When Ta<sub>3</sub>CN<sub>2</sub> (space group P-62m) is calculated with DFT (r2SCAN), the V/N is 11.0 Å3/atom.

When WVHf (space group P4/nmm) is calculated with DFT (PBEsol), the lowest ω<sub>opt</sub>(Γ) (< 0 if imaginary) is 46.28 cm-1, the phonon-limited basal-plane resistivity at 300 K is 32.75 μΩ cm, the ρ<sub>ph</sub>(300 K) along c is 65.50 μΩ cm, the electron-phonon coupling parameter is 0.969 and the electronic mean free path at T = 300 K is 2.342 nm.

When Sb<sub>3</sub>S<sub>2</sub> (space group R-3m) is calculated with hybrid DFT (HSE06), the lowest ω<sub>opt</sub>(Γ) (< 0 if imaginary) is 29.43 cm-1.

When VFe2 (space group I4/mmm) is calculated with DFT (PBEsol) (remark: doubtful), the mean density of states in a window of roughly ±0.2 eV centred on E<sub>F</sub> is 0.664 states/eV per atom, the average Fermi velocity is 3.580 10⁵ m/s, the spin polarization around the Fermi energy is 4.91 %, the isotropic shear modulus μ (Hill approximation) is 96.15 GPa, the aggregate Young's modulus Y (VRH) is 250.6 GPa and the elastic stiffness coefficient c<sub>11</sub> is 303.9 GPa.

When MoCs<sub>2</sub>F<sub>5</sub> (space group P4/mmm) (-1.5% biaxial strain in the (001) plane) is calculated with hybrid DFT (HSE06) (remark: not the ground state), the a-axis length is 6.655 angstrom, the c-axis length is 4.180 angstrom, the calculated density is 4.098 g cm⁻³, the average nearest-neighbour interatomic distance is 2.321 angstrom, the minimum first-shell distance around F is 2.031 angstrom and the longest F bond length in the first coordination shell is 2.090 angstrom.

We ran hybrid DFT (HSE06) on Ti2W3 (space group R-3m) (+3% biaxial strain in the (0001) plane, other dimensions held) (remark: without LO-TO splitting) and found that its ω<sub>max</sub>(Γ) is 259 cm-1.

When ordered Mg<sub>0.25</sub>Hg<sub>0.25</sub>Zn<sub>0.5</sub>Se (space group I-42m) is calculated with AM05, the formation energy per atom is -0.65 eV atom⁻¹.

We ran HSEsol on NbTaSrBa<sub>3</sub>O<sub>9</sub> (space group P3m1) and found that its calculated direct band gap is 4.713 eV.